Computed values

polar o-phase Hf$_{0.5}$Zr$_{0.5}$O$_2$ (Pca2_1) doped with Y on 6.25% of cation sites, with 1.56% of the O sites vacant for charge compensation and a further 1.56% vacant uncompensated, stress-free, one quasi-random Hf15Zr15Y2O62 cell, single domain, axis 1 the long one and 3 along the polarization as counted from fluorite; r2SCAN+rVV10 (remark: not checked against measurements); 33 component of the piezoelectric stress tensor e: -1.58 C/m2; 31 component of the piezoelectric stress tensor e: -1.30 C/m2; 32 component of the piezoelectric stress tensor e: -1.58 C/m2; 15 component of the piezoelectric stress tensor e: -0.21 C/m2; 24 component of the piezoelectric stress tensor e: 0.58 C/m2
Y,Sc-codoped polar orthorhombic (Pca2_1) Hf$_{0.5}$Zr$_{0.5}$O$_2$ with Y on 3.12% and Sc on 3.12% of the cation sites and compensating vacancies on 1.56% of the O sites, stress-free, one quasi-random Hf15Zr15YScO63 cell, single domain, axis 1 the long one and 3 along the polarization as counted from fluorite; hybrid DFT (HSE06) (remark: not checked against measurements); 33 component of the piezoelectric stress tensor e: -1.16 C/m2; 31 component of the piezoelectric stress tensor e: -1.62 C/m2; 32 component of the piezoelectric stress tensor e: -1.39 C/m2; 15 component of the piezoelectric stress tensor e: -0.26 C/m2; 24 component of the piezoelectric stress tensor e: 0.58 C/m2
La,Ga-codoped polar orthorhombic (Pca2_1) ZrO$_2$ with La on 3.12% and Ga on 3.12% of the cation sites and compensating vacancies on 1.56% of the O sites, stress-free, one quasi-random Zr30LaGaO63 cell, single domain, axis 1 the long one and 3 along the polarization as counted from fluorite; hybrid DFT (HSE06) (remark: not checked against measurements); 33 component of the piezoelectric stress tensor e: -1.44 C/m2; 31 component of the piezoelectric stress tensor e: -1.82 C/m2; 32 component of the piezoelectric stress tensor e: -1.90 C/m2; 15 component of the piezoelectric stress tensor e: -0.27 C/m2; 24 component of the piezoelectric stress tensor e: 0.54 C/m2
wurtzite GaN with Li on 12.5% of the cation sites and P on 12.5% of the cation sites, stress-free, one quasi-random Ga36Li6P6N48 cell, single domain; DFT (LDA) (remark: not checked against measurements); 33 component of the piezoelectric stress tensor e: 0.43 C/m2; 31 component of the piezoelectric stress tensor e: -0.38 C/m2; 15 component of the piezoelectric stress tensor e: -0.26 C/m2; effective piezoelectric stress coefficient e$_{31}$,f of a clamped film: -0.50 C/m2
polar orthorhombic (Pca21) ZrO2 with Al on 12.5% of the cation sites and Nb on 12.5% of the cation sites, stress-free, one quasi-random Zr24Al4Nb4O64 cell, single domain, axis 1 the long one and 3 along the polarization as counted from fluorite; DFT (r2SCAN) (remark: not checked against measurements); 33 component of the piezoelectric stress tensor e: -2.09 C/m2; 31 component of the piezoelectric stress tensor e: -3.91 C/m2; 32 component of the piezoelectric stress tensor e: -2.61 C/m2; 15 component of the piezoelectric stress tensor e: -0.65 C/m2; 24 component of the piezoelectric stress tensor e: 0.75 C/m2
Si-alloyed polar Pca2₁ ZrO$_2$ with Si on 6.25% of cation sites, (111) film at -1% biaxial strain, one quasi-random Zr30Si2O64 cell, single domain, axis 1 the long one and 3 along the polarization as counted from fluorite; DFT (r2SCAN) (remark: not checked against measurements; the polar phase is strongly distorted); 33 component of the piezoelectric stress tensor e: -1.75 C/m2; 31 component of the piezoelectric stress tensor e: -1.67 C/m2; 32 component of the piezoelectric stress tensor e: -1.82 C/m2; 15 component of the piezoelectric stress tensor e: -0.26 C/m2; 24 component of the piezoelectric stress tensor e: 0.88 C/m2
Ga-doped wurtzite Al$_{0.75}$Sc$_{0.25}$N with Ga on 50% of cation sites, stress-free, one quasi-random Ga24Sc12Al12N48 cell, single domain; DFT-PBEsol (remark: not checked against measurements); 33 component of the piezoelectric stress tensor e: 1.68 C/m2; 31 component of the piezoelectric stress tensor e: -0.58 C/m2; 15 component of the piezoelectric stress tensor e: -0.28 C/m2; effective piezoelectric stress coefficient e$_{31}$,f of a clamped film: -1.38 C/m2
polar o-Hf$_{0.5}$Zr$_{0.5}$O$_2$ with 6.25% of the cations replaced by La and 1.56% of the O sites left vacant as compensation, (001) film at -2% biaxial strain, one quasi-random Hf15Zr15La2O63 cell, single domain, axis 1 the long one and 3 along the polarization as counted from fluorite; DFT (LDA) (remark: not checked against measurements; functionals disagree widely); 33 component of the piezoelectric stress tensor e: -1.23 C/m2